First-principles data

C (space group Fd-3m), Sb on C's site, charge 0, spin 1/2, about C3v symmetry
functional: DD-PBE0 on HSE06 geometries
remark: the cell is far too small for this state
total spin-up minus spin-down population of the C atoms: 0.95 electrons
total spin-up minus spin-down population of the Sb atoms: 0.05 electrons

4H-SiC (space group P63mc), S on C's site next to interstitial N, 4H polytype, charge 0, spin 1/2, on the hexagonal site of C, about C1 symmetry
functional: DD-PBE0 on HSE06 geometries
remark: this charge is never the stable one
total spin-up minus spin-down population of the C atoms: 0.31 electrons
total spin-up minus spin-down population of the N atoms: 0.00 electrons
total spin-up minus spin-down population of the S atoms: 0.02 electrons
total spin-up minus spin-down population of the Si atoms: 0.67 electrons